DFT results

With rev-vdW-DF2, we obtain for *CH2CH(C)O + *O → *CHCH(C)O + *OH on Rh(211) (remark: this method missed its lab check) a reaction barrier referenced to the separately adsorbed reactants of 1.56 eV.
Calculations on the reaction MoO2F2* + BH2* → MoO2F* + BH2F* on Mo(110) with rev-vdW-DF2 (remark: this method missed its lab check; the saddle is only one stage's, and another may be higher; DFT didn't follow the whole path) yield a reaction barrier referenced to the separately adsorbed reactants of 0.76 eV.